Computed values

At the rev-vdW-DF2 level, the reaction Sc(Me-amd)(Cp)* → Sc(Cp)* + Me-amd* on Sc/Si-terminated ScSi(010) (axes c < a < b) (Me-amd: N,N'-dimethylacetamidinate) (remark: this method puts whole depositions too far uphill) shows a reaction energy relative to isolated adsorbed species, without coadsorbate interactions of 1.40 eV.
At the rev-vdW-DF2 level, Al(C2H5)2I(ads) → Al(C2H5)2(ads) + I(ads) on Al/Cu-terminated θ-CuAl2(101) (remark: this method puts whole depositions too far uphill; a bond is so stretched that an adsorbate may be little more than its pieces) shows a reaction energy relative to isolated adsorbed species, without coadsorbate interactions of 0.09 eV.
At the RPBE//rev-vdW-DF2 level, the AlH2–F bond-breaking step AlH2F* → AlH2* + F* on Al-terminated D023-ZrAl3(110) (remark: this method puts whole depositions too far uphill) shows a reaction energy relative to isolated adsorbed species, without coadsorbate interactions of 0.23 eV.
According to HSE06-D3(BJ)//r2SCAN+rVV10, the reaction Sb (adatom) + P (top layer) → Sb (top layer) + P (adatom) (an adatom's exchange into the top layer) on clean (110)-oriented InP surface (in-plane supercell area 1.47 nm²) (remark: not checked against measurements) has a reaction energy ΔE of 0.60 eV.
At the rev-vdW-DF2 level, surface decomposition of RhO(cod)* to Rh(cod)* + O* on Rh(100) (cod: 1,5-cyclooctadiene) (remark: this method puts whole depositions too far uphill) shows a reaction energy relative to isolated adsorbed species, without coadsorbate interactions of -0.07 eV.
At the r2SCAN+rVV10 level, the reaction O-H* + O-InMe2* → (O)2InMe* + CH4 (later ligand exchange; following O-H* + InMe3 → O-InMe2* + CH4; the grafted In is bonded to one O and one OH of the surface) on hydroxylated m-HfO2(-111) with 2.3 terminal and 2.3 bridging OH per nm² (A_cell = 1.31 nm²) (remark: not checked against measurements) shows a reaction energy ΔE with the products at infinite separation of 0.59 eV, an E_adsorbed products − E_reactants, before desorption of 0.34 eV and a desorption energy of the gas-phase product of 0.25 eV.
According to r2SCAN+rVV10, the etch step (*Si)2(*SiF)SiF → the surface without it + SiF2(g) (SiF2 leaving, with its neighbour's F; doped with P; P in place of a subsurface Si, two bonds from the site) on F-Si(100) surface (2×1, 1 F on each dimer atom) (A_cell = 1.18 nm²) (remark: this method missed its lab check on desorption; a state is metallic, and so sensitive to the k-mesh; for the first to leave a perfect terrace; for very heavy doping, and the dopant's effect is uncertain by about 0.1 eV) has an energy of reaction to form the isolated products of 4.32 eV.
According to HSE06-D3(BJ)//r2SCAN+rVV10, the etch step (*N)2(*NH)SiF + HF(g) + NH3(g) → (*N)(*NH)SiF2 + *NH + NH3(g) (HF breaking the Si-N back bond (to *N), with NH3 as the proton's relay) on β-Si3N4(0001) with surface densities of 6.0 NH2/nm² and 6.0 NH/nm² (1.50 nm² slab cell) (remark: not checked against measurements) has an overall reaction energy, separated reactants to separated products of 0.20 eV, a reaction energy ΔE = E(separated products) − E(separated reactants), best site found of -0.06 eV and a reaction energy before product desorption, relative to the separated reactants of -0.02 eV.
According to RPBE//rev-vdW-DF2, the dissociation of adsorbed N2H4 into adsorbed NH2NH and H on N(CH3)2-precovered Mo(110) (4.5 N(CH3)2 per nm²) (slab cell with a surface area of 1.12 nm²) (remark: not checked against measurements; the layer rearranges into a higher form than its reference, and a lower one may exist) has a reaction energy relative to isolated adsorbed species, without coadsorbate interactions of -1.16 eV.
According to optB88-vdW//rev-vdW-DF2, the reaction Hf(NH3)CpCl* → Hf(NH3)(Cp)* + Cl* on Hf/N-terminated HfN(100) (remark: this method puts whole depositions too far uphill) has a reaction energy relative to isolated adsorbed species, without coadsorbate interactions of 0.34 eV.
At the rev-vdW-DF2 on r2SCAN+rVV10 geometries level, the reaction Mg-O + HF → Mg-F + H-O of one molecule with one Mg-O bond in MgAl2O4 glass (at one typical 2.32 Å bond of the attacked MgO6 unit, leaving-group O attached to 2 Al and 2 Mg, its other bonds at 84°, 91° and 134° to this one) (remark: the same calculation in r2SCAN+rVV10 missed its lab check on reaction energies; a learned potential made the glass; other bonds change too; the search is unsure in glasses with a metal; the molecule falls apart with no barrier) shows a reaction energy relative to the gas-phase molecule and the pristine glass (negative = exothermic) of -0.39 eV.
According to optB88-vdW//rev-vdW-DF2, the reaction SiHBr3* → SiBr3* + H* on Si-terminated ZrSi2(021) (axes c < a < b) (remark: not checked against measurements) has a reaction energy relative to isolated adsorbed species, without coadsorbate interactions of -1.27 eV.
At the RPBE//rev-vdW-DF2 level, the reaction SiH3N(C(CH3)(NCH(CH3)2))(CH(CH3)2)* → SiH2N(C(CH3)(NCH(CH3)2))(CH(CH3)2)* + H* on Co/Si-terminated CoSi2(110) (remark: not checked against measurements; a lower, chelated state may have been missed) shows a reaction energy relative to isolated adsorbed species, without coadsorbate interactions of -1.52 eV.
At the rev-vdW-DF2 level, Ir(100): cyclo[C(CH3)CCCHCH(O)]* → cyclo[C(CH2)CCCHCH(O)]* + H* (remark: not checked against measurements) shows a reaction energy relative to isolated adsorbed species, without coadsorbate interactions of -0.05 eV.
At the rev-vdW-DF2 level, the elementary step Al(N(CH3)2)3Cl* → Al(N(CH3)2)2Cl* + N(CH3)2* over the Al-terminated (10-11) surface of Ni2Al3 (remark: this method puts whole depositions too far uphill) shows a reaction energy relative to isolated adsorbed species, without coadsorbate interactions of -0.97 eV.
At the r2SCAN+rVV10 level, the etch step *Ti + *NH2 + HF(g) → *Ti-F + NH3(g) (HF turning NH2 into NH3; once the site has reacted with 2 HF) on pristine TiN(100) surface (1.16 nm² slab cell) (remark: not checked against measurements; other bonds change too) shows a reaction energy ΔE = E(separated products) − E(separated reactants), best site found of -0.73 eV.
According to r2SCAN+rVV10, the reaction Si-C + H2S → Si-SH + H-C of one molecule with one Si-C bond in amorphous SiOC (9 at.% C, no H, modeled as Si42C10O64) (search over bonds of this kind, lowest result) (remark: this method missed its lab check on reaction energies; the glass is a bond-switching model) has a reaction energy relative to the gas-phase molecule and the pristine glass (negative = exothermic) of -2.01 eV.
At the r2SCAN+rVV10//rev-vdW-DF2 level, the reaction Al(CH3CH(CH2)CH3)(iPr-amd)* → Al(CH3CH(CH2)CH3)* + iPr-amd* on Al-terminated NiAl(100) (iPr-amd: N,N'-diisopropylacetamidinate) (remark: this method puts whole depositions too far uphill) shows a reaction energy relative to isolated adsorbed species, without coadsorbate interactions of -0.43 eV.
According to rev-vdW-DF2, Ti(N(CH3)2)4* → Ti(N(CH3)2)3* + N(CH3)2* on the Si/Ti-terminated Ti5Si3(0001) surface (remark: this method puts whole depositions too far uphill; the program warned about an electronic state) has a reaction energy relative to isolated adsorbed species, without coadsorbate interactions of -1.27 eV.
At the PBE0-D3(BJ) on r2SCAN+rVV10 geometries level, the reaction Ge-Ge + CH3OH → Ge-OCH3 + H-Ge of one molecule with one Ge-Ge bond in GeSe glass (scission of a representative 2.47 Å Ge–Ge bond, attacked end attached to 2 Se and 2 Ge, leaving end to 2 Se and 2 Ge at 91°, 102° and 151° relative to the scissile bond) (remark: the same calculation in r2SCAN+rVV10 missed its lab check on reaction energies; a learned potential made the glass; other bonds change too) shows a reaction energy relative to the gas-phase molecule and the pristine glass (negative = exothermic) of 1.61 eV.
According to RPBE//rev-vdW-DF2, the reaction Ti(N(CH3)2)3(Cp)* + H* → Ti(N(CH3)2)3* + CpH* on Si-terminated C49-TiSi2(021) (axes a < c < b) (remark: this method puts whole depositions too far uphill) has a reaction energy relative to isolated adsorbed species, without coadsorbate interactions of -0.11 eV.
According to optB88-vdW//rev-vdW-DF2, HI* → H* + I* on Si-terminated TaSi2(10-12) with 7.9 Si/nm² preadsorbed (slab cell with a surface area of 1.53 nm²) (remark: not checked against measurements; the surface itself rearranges) has a reaction energy relative to isolated adsorbed species, without coadsorbate interactions of -1.09 eV.
At the r2SCAN+rVV10//rev-vdW-DF2 level, the reaction Ta((CH3)3CN)(N(CH3)2)2* → Ta((CH3)3CN)(N(CH3)2)* + N(CH3)2* on N-terminated ε-TaN(10-11) (remark: this method puts whole depositions too far uphill) shows a reaction energy relative to isolated adsorbed species, without coadsorbate interactions of 0.00 eV.
According to rev-vdW-DF2//r2SCAN+rVV10, the etch step (*As)2(*AsBr)InBr → the surface without it + InBr(g) (InBr leaving; once the site has reacted with 1 Br2) on pristine In0.5Ga0.5As(110) surface (1.46 nm² slab cell) (remark: not checked against measurements; it's only for a move to another site; the alloy is an ordered stand-in) has an energy of reaction to the adsorbed products, desorption energy not included of 1.02 eV.